DFT results

Within HISS, a (100) slab of orthorhombic ordered Ga0.6Al0.4P (Imm2) (7.7 Å thick film) is found to have an ionization potential of 6.3 eV.
A (10-10) slab of trigonal FrRb2Br3 (P-3m1) (4.3 Å thick film) was studied in r²SCAN, where its ionization potential equals 5.3 eV.
Within PBEsol, the (110) surface of Y3CuO6 (P-1) (8.6 Å film) is found to have an ionization potential of 5.5 eV.
A (100) slab of tetragonal NaBeP (P4/nmm) (11.2 Å thick film) was studied in vdW-DF3-opt1, where its ionization potential equals 3.8 eV.